Calculated properties

the aqueous reaction Si(CH3)2(OSiH3)(CH2CH3) + H2O → Si(OH)(CH3)2(CH2CH3) + SiH3(OH) (undissociated molecules at 1 mol/L in pure water, no explicit solvent) was studied in ωB97M-V/C-PCM//B3LYP-D4 (remark: checked against only a few measurements), where its reaction free energy at 25 °C equals 9.0 kJ/mol.
Within r2SCAN-D4/SMD//B3LYP-D4, the aqueous reaction H2O2 + Si(OH)2(NHSiH3)(CH2SiH3) → SiH3(NH2) + Si(OH)2(OOH)(CH2SiH3) (undissociated molecules at 1 mol/L in pure water, no explicit solvent) (remark: checked against only a few measurements) is found to have a reaction free energy at 25 °C of -20.6 kJ/mol.
Within PBE0-D3(BJ)/SMD//B3LYP-D4, the aqueous reaction B(NH2)2(NHB(OH)(NH2)) + H3PO4 → B(NH2)3 + P(O)(OH)2(OB(OH)(NH2)) (1 M undissociated species in pure water, implicit solvent only) (remark: checked against only a few measurements) is found to have a reaction free energy at 25 °C of -27.8 kJ/mol.
Within r2SCAN-D4/SMD//B3LYP-D4, the aqueous reaction NH2OH + Ge(OH)(GeH3)3 → Ge(OH)(GeH3)2(ONH2) + GeH4 (undissociated molecules at 1 mol/L in pure water, no explicit solvent) (remark: checked against only a few measurements) is found to have a reaction free energy at 25 °C of -5.6 kJ/mol.
the aqueous reaction H2O + Si(OH)3(SiF3) → SiHF3 + Si(OH)4 (undissociated molecules at 1 mol/L in pure water, no explicit solvent) was studied in r2SCAN-D4/SMD//B3LYP-D4 (remark: checked against only a few measurements), where its reaction free energy at 25 °C equals -134.2 kJ/mol.
Within ωB97M-V/SMD//B3LYP-D4, the aqueous reaction HOOCCOOH + Al(OH)2(NHAl(OH)2(H2O))(H2O) → Al(OH)2(OC(O)(C(O)(OH)))(H2O) + Al(OH)2(NH2)(H2O) (undissociated molecules at 1 mol/L in pure water, no explicit solvent) (remark: checked against only a few measurements) is found to have a reaction free energy at 25 °C of -56.6 kJ/mol and an electronic reaction energy ΔE of -53.1 kJ/mol.
Within PBE0-D3(BJ)/SMD//B3LYP-D4, the HCl + Ge(OH)3(NHGeF3) reaction yielding GeF3Cl + Ge(OH)3(NH2) in water (1 M undissociated species in pure water, implicit solvent only) (remark: checked against only a few measurements) is found to have a reaction free energy at 25 °C of -19.0 kJ/mol.
Within LC-ωPBE-D3(BJ)/SMD//B3LYP-D4, the SiF3(CH2F) + H2O reaction yielding CH3F + SiF3(OH) in water (1 M undissociated species in pure water, implicit solvent only) (remark: checked against only a few measurements) is found to have a reaction free energy at 25 °C of -118.1 kJ/mol.
Within r2SCAN-D4/SMD//B3LYP-D4, the reaction in water with HCl and SnF3(OSi(OH)3) as reactants and Si(OH)4 and SnF3Cl as products (1 M undissociated species in pure water, implicit solvent only) (remark: checked against only a few measurements) is found to have a reaction free energy at 25 °C of -54.2 kJ/mol.
the aqueous reaction C2H10O3Si3 (SMILES C[Si]1(C)O[SiH2]O[SiH2]O1) + H3PO4 → Si(CH3)2(OP(O)(OH)2)(OSiH2OSiH2OH) (1 M undissociated species in pure water, implicit solvent only) was studied in DLPNO-CCSD(T)/CBS//B3LYP-D4 plus ωB97M-V/SMD solvation (remark: checked against only a few measurements), where its reaction free energy at 25 °C equals 5.4 kJ/mol.
Within DLPNO-CCSD(T)/CBS//B3LYP-D4 plus ωB97M-V/SMD solvation, the H3PO4 + GeH(OH)(SiH3)2 reaction leading to H2O + P(O)(OH)2(OGeH(SiH3)2) in an aqueous medium (1 M undissociated species in pure water, implicit solvent only) (remark: checked against only a few measurements) is found to have a reaction free energy at 25 °C of -16.5 kJ/mol.
the H2O + Sn(OH)3(OSnF3) reaction yielding SnF3(OH) + Sn(OH)4 in water (1 M undissociated species in pure water, implicit solvent only) was studied in DLPNO-CCSD(T)/CBS//B3LYP-D4 plus ωB97M-V/SMD solvation (remark: checked against only a few measurements), where its reaction free energy at 25 °C equals -6.1 kJ/mol.